{"formula": "diamond cubic Si", "sg": "Fd-3m", "case": "O on Si's site, net spin 0 μB at charge 0 and 1 μB at charge -1", "xc": "DD-r2SCAN", "remark": "it has rearranged away from the named sites; such values missed their lab check", "full width at half maximum of the emission band at 0 K for electron capture at charge 0 [eV]": 0.12, "luminescence band width at 0 K for capture of a hole by the defect with charge -1 [eV]": 0.10}